Q: What does HSE06 give for Na2YbGeO4 [I-42m]?
A: The calculated band gap is 1.02 eV.

Q: What does HSE06 give for Ce1 F8 Na1 Rb2 [I-4m2]?
A: The calculated band gap is 0.39 eV.